First-principles data

CsRbGeBr₄ (I4mm), +2% biaxial strain in the (110) plane, other dimensions held / DFT-r2SCAN (remark: without LO-TO splitting) / highest-frequency Γ mode without LO–TO splitting: 129 cm-1
Be₂SSe (P4̄m2), at 2 GPa / DFT-r2SCAN (remark: without LO-TO splitting) / highest-frequency Γ mode without LO–TO splitting: 645 cm-1
CdGePAs (I2₁2₁2₁) / PET-OMAD-S (machine-learned potential) (remark: without LO-TO splitting) / highest-frequency Γ mode without LO–TO splitting: 350 cm-1
Ta₃Nb₅ (P4/mmm) / PET-MAD-S 1.6 (machine-learned potential) (remark: without LO-TO splitting) / highest-frequency Γ mode without LO–TO splitting: 180 cm-1